First-principles data

- amorphous InGaZnO$_{4}$ with a low mass density of 5.53 g cm⁻³, O atom (of a hydroxyl; neighbours In at 2.09 Å (which has 5 O), In at 2.14 Å (6 O), In at 2.52 Å (7 O); H at 0.996 Å; 1.0 Å from the defect) at interstitial H (charge +1; as a hydroxyl; nearest metals Zn at 2.5 Å, In at 2.6 Å, In at 2.6 Å, In at 2.7 Å and Ga at 2.9 Å), spectral broadening 1 eV, measured ZnO peak used as the energy calibration standard: r²SCAN with half a core hole (remark: not checked against measurements; a learned potential made the glass) peak cross-section of the O K-edge absorption (1st of 2 peaks) 0.69 Mb, peak cross-section of the O K-edge absorption (2nd of 2 peaks) 1.53 Mb
- amorphous SiO$_{2}$ surface with an OH density of 4.1 nm⁻², reaction [C2H3O2]* + Mo(NMe2)4 → NMe2* + [C2H3O2]Mo(NMe2)3 (Mo(NMe2)4 = tetrakis(dimethylamido)molybdenum) at a full inhibitor layer of acetic acid (bound by AcOH + OH* → C2H3O2* + H2O; 3.4 per nm²), in-plane cell area 1.45 nm²: r²SCAN+rVV10 (remark: an unconfirmed saddle; one patch of a glass that a learned potential made; the slab has a lower form) Bader charge of the reacting Si atom at the transition state 3.27 e, Bader charge of the reacting O atom at the transition state -1.34 e, Bader charge of the reacting Mo atom at the transition state 1.92 e, Bader charge of the reacting N atom at the transition state -1.48 e